monoclinic K2CeAg2S4 (C2/m) | GGA-PBEsol (remark: doubtful) | hole effective mass mh* harmonically averaged over directions 1.073 m₀
rhombohedral InGa3Sb3As (R3m) | EV93 (remark: doubtful: the gap is so narrow that the bands may be inverted) | hole effective mass mh* harmonically averaged over directions 0.056 m₀
C10H6Cl2N2S2 (P-1), at 1 GPa | SCAN+rVV10 | hole effective mass mh* harmonically averaged over directions 4.519 m₀
β-Be3N2, (0001) in-plane biaxial strain of +3%, no out-of-plane cell relaxation | optB88-vdW | hole effective mass mh* harmonically averaged over directions 0.796 m₀ | energy difference ΔE with respect to the unstrained lattice 21.01 meV per atom | mean in-plane normal stress in the tension-positive convention 15.47 GPa
hexagonal CsBaAs (P-62m) | r²SCAN (remark: doubtful) | hole effective mass mh* harmonically averaged over directions 0.365 m₀
β-cristobalite SiO2 (I-42d) | SCAN+rVV10 | hole effective mass mh* harmonically averaged over directions 3.678 m₀
Ge7Se6Te (C2/m) | HSE (remark: doubtful: the gap is so narrow that the bands may be inverted) | hole effective mass mh* harmonically averaged over directions 0.043 m₀
trigonal Cd2PbSe2Te (P3m1), constrained to the Cd2HgSe2Te lattice | WC | hole effective mass mh* harmonically averaged over directions 0.460 m₀
Cu3POSe3 (Cm) | r²SCAN | hole effective mass mh* harmonically averaged over directions 0.588 m₀
orthorhombic AlBN2 (Pmm2) | DFT-LDA | hole effective mass mh* harmonically averaged over directions 1.708 m₀
rhombohedral MgSc2S4 (R-3m) | rev-vdW-DF2 | hole effective mass mh* harmonically averaged over directions 2.167 m₀
monoclinic Cd3Zn2STe4 (Cm), at p = 1 GPa | r²SCAN | hole effective mass mh* harmonically averaged over directions 0.248 m₀
tetragonal Zr3TiO8 (I-42m), +1.6% biaxial strain parallel to (001) | mBJ (remark: doubtful) | hole effective mass mh* harmonically averaged over directions 2.041 m₀
cubic NaBaSrO6At (F-43m) | MN15-L (remark: doubtful) | hole effective mass mh* harmonically averaged over directions 1.493 m₀
triclinic C34H54Te2 (P-1) | DFT-LDA | hole effective mass mh* harmonically averaged over directions 1.892 m₀
KGaSe2 (I-42d), on the lattice of KInSe2 | GGA-PBEsol | hole effective mass mh* harmonically averaged over directions 0.592 m₀
trigonal Y2H2BrI3 (P-3m1), P-3m1 configuration, 20% heteroatomic pairs | GLLB-SC | hole effective mass mh* harmonically averaged over directions 1.263 m₀
tetragonal MgHfO3 (P4mm) | WC (remark: doubtful) | hole effective mass mh* harmonically averaged over directions 1.728 m₀
FeSbTe (P21/c) | r²SCAN | hole effective mass mh* harmonically averaged over directions 0.714 m₀
C2H6N4Se2 (P21/c) | DFT-LDA | hole effective mass mh* harmonically averaged over directions 1.413 m₀
rhombohedral BaPdCl6 (R-3m) | r²SCAN+D3(BJ) | hole effective mass mh* harmonically averaged over directions 1.486 m₀
triclinic C10H5ClF2P2OS (P-1) | DFT-LDA (remark: doubtful) | hole effective mass mh* harmonically averaged over directions 3.057 m₀
orthorhombic HfSiO4 (Cmmm), +2.4% biaxial strain parallel to (010) | r²SCAN | hole effective mass mh* harmonically averaged over directions 1.641 m₀ | mean in-plane normal stress in the tension-positive convention 17.42 GPa
monoclinic In2Si2O7 (P21/m) | optB88-vdW (remark: doubtful) | hole effective mass mh* harmonically averaged over directions 3.785 m₀
triclinic CaBaP2Te3Se3 (P1) | DFT-LDA (remark: doubtful: it relaxed to a cell whose proportions differ from the given one's by over 8%) | hole effective mass mh* harmonically averaged over directions 0.690 m₀
monoclinic C5H4Cl2OS2 (C2/c) | DFT-LDA | hole effective mass mh* harmonically averaged over directions 1.504 m₀
monoclinic Li2Ga2SiS6 (Cc) | LMBJ (remark: doubtful) | hole effective mass mh* harmonically averaged over directions 1.180 m₀
monoclinic Bi4SSe5 (C2/m) | r²SCAN (remark: doubtful) | hole effective mass mh* harmonically averaged over directions 0.610 m₀
trigonal HgSe (P3221), +2.4% uniaxial deformation along [1-100] | HSE (remark: doubtful: two programs disagree under PBEsol) | hole effective mass mh* harmonically averaged over directions 1.130 m₀ [observed: unstrained HgSe (zinc blende, F-43m): hole mass = 0.78 m_e]
BaB2PbO6 (R-3) | GGA-PBEsol | hole effective mass mh* harmonically averaged over directions 2.661 m₀
Ca2TiO4 (P4122) | N12 | hole effective mass mh* harmonically averaged over directions 2.263 m₀
hexagonal CaAl2P2 (P63/mmc) | MGGAC | hole effective mass mh* harmonically averaged over directions 0.299 m₀